- WCoMo2 (C2/m, monoclinic): MACE-MPA-0 (machine-learned potential) (remark: doubtful: the cell and its end members may not have kept one structure) energy of mixing from WMo3 and WCo3 in the P2/m structure 150.1 meV/atom